First-principles data

Calculations on AlNbO8TaY (space group P2) with PBEsol yield a volume per atom of 11.4 Å^3/atom.
With r2SCAN, we obtain for Al2AsP (space group R3m) (+1.5% (0001) biaxial strain) an elastic strain energy of 5.447 meV atom⁻¹ and an average in-plane stress (σ_xx + σ_yy)/2 (tensile > 0) of 2.670 GPa.
With PET-OMat-S (machine-learned potential), we obtain for CoPtSi2 (space group P21) a bulk elastic modulus of 190 GPa.
With rev-vdW-DF2, we obtain for Zr2S3Te (space group Pmn21) (-1% biaxial strain in the (010) plane) an elastic strain energy of 2.313 meV atom⁻¹ and an average in-plane stress (σ_xx + σ_yy)/2 (tensile > 0) of -1.488 GPa.
Calculations on Se8Sn3Ta (space group P2/m) (-0.5% (010) biaxial strain) with r2SCAN+D3(BJ) yield a volume per atom of 25.6 Å^3/atom.
Calculations on Ca4GeN4 (space group P21/c) (-3% biaxial strain in the (010) plane) with r2SCAN yield a distance from nitrogen to the furthest atom in its first coordination sphere of 1.931 angstrom and a lattice strain Δd/d_0 of the (010) planes of 1.619 %.
With optB88-vdW, we obtain for GaInS2 (space group P-6m2) (+3% (0001) biaxial strain) an elastic strain energy of 13.20 meV atom⁻¹ and an average in-plane stress (σ_xx + σ_yy)/2 (tensile > 0) of 2.644 GPa.
With PBE, we obtain for AlGa3InSb5 (space group Imm2) (+2.4% (001) biaxial strain) a distance from indium to the furthest atom in its first coordination sphere of 2.850 angstrom and a lattice strain Δd/d_0 of the (001) planes of -2.282 %.
With HSEsol, we obtain for AlBGa2N4 (space group Cm) a calculated E_gap of 4.10 eV.
With PBE, we obtain for InAl3Sb4 (space group Amm2) (+1% uniaxial strain along [001]) a volume per atom of 31.8 Å^3/atom.
With PBEsol, we obtain for Ru3Ir (space group Imm2) (+1.6% biaxial strain in the (100) plane, other dimensions held) an average nearest-neighbor distance of 2.673 angstrom, a minimum first-shell distance around Ru of 2.671 angstrom and a distance from ruthenium to the furthest atom in its first coordination sphere of 2.734 angstrom.
Calculations on Ag2Si2Sr (space group I4/mmm) (+2% (001) biaxial strain) with PBEsol yield a mean density of states in a window of roughly ±0.2 eV centred on E_F of 0.314 states/eV per atom and an average in-plane stress (σ_xx + σ_yy)/2 (tensile > 0) of 2.269 GPa.
With PET-OMAD-S (machine-learned potential), we obtain for AgCu2Pt (space group P4/mmm) a minimum optical phonon frequency ω_min at the Γ point (imaginary modes negative) of -27.17 cm-1.
With PET-MAD-S 1.6 (machine-learned potential), we obtain for Cs2Rb2Cl3Br (space group P4mm) a volume per atom of 34.2 Å^3/atom.
Calculations on CN4Nb5 (space group R-3m) (under an applied pressure of 10 GPa) with r2SCAN yield a mean density of states in a window of roughly ±0.2 eV centred on E_F of 0.392 states/eV per atom.
Calculations on Pb2Sn4Se3Te3 (space group P2/m) (-2.4% biaxial strain in the (001) plane) with PBEsol yield an elastic strain energy of 7.458 meV atom⁻¹ and an average in-plane stress (σ_xx + σ_yy)/2 (tensile > 0) of -1.623 GPa.
With PBEsol, we obtain for MnP-type PdSi a mean density of states in a window of roughly ±0.2 eV centred on E_F of 0.278 states/eV per atom.
With WC, we obtain for PtCu (space group P4/mmm) (at 6 GPa) a calculated E_gap of 0.00 eV.
With HSE06, we obtain for 15R-SZn (space group R3m) (under an applied pressure of 9 GPa) a calculated E_g (direct) of 3.949 eV. Experimentally, SZn (zincblende, F-43m) at ambient pressure has a band gap of 3.68 eV (300 K).
Calculations on AsIn4P3 (space group P3m1) with GFN1-xTB (tight binding) yield a G_H of 21.75 GPa, an aggregate Young's modulus Y (VRH) of 58.57 GPa, a C11 of 93.89 GPa, a C12 of 50.84 GPa, a C13 of 41.72 GPa and a C33 of 118.0 GPa.
Calculations on Al4AsGa2PSb4 (space group P3m1) ((0001) biaxial strain, ε_∥ = -2.4%, ε_⊥ = 0) with PBE0@PBE yield a calculated E_g (direct) of 1.485 eV.
With PET-OMAD-S (machine-learned potential), we obtain for Ti (space group P6/mmm) (+3% biaxial strain in the (10-10) plane, other dimensions held) (remark: without LO-TO splitting) a top zone-centre optical mode of 192 cm-1.
Calculations on FeNi (space group Pmmn) (+2% (001) biaxial strain) with PET-OMat-S (machine-learned potential) yield an elastic strain energy of 8.348 meV atom⁻¹ and an average in-plane stress (σ_xx + σ_yy)/2 (tensile > 0) of 5.820 GPa.
With SevenNet-l3i5 (machine-learned potential), we obtain for C2WZr (space group P-6m2) (+1.2% (0001) biaxial strain) a volume per atom of 12.3 Å^3/atom.